Computed values

With PBEsol on HSE06 geometries, we obtain for an Ir dopant on a Zn site in ZnO (zinc monoxide) (charge 0, spin 3/2, about C3v symmetry, nucleus: Zn with 4 O at 1.97 Å, 3.31 Å from the atom with the most spin, mean of 3 alike) a quadrupole coupling eQVzz/h of ⁶⁷Zn of 4.00 MHz and a net spin on the atom (in its Voronoi cell) of 0.008 electrons.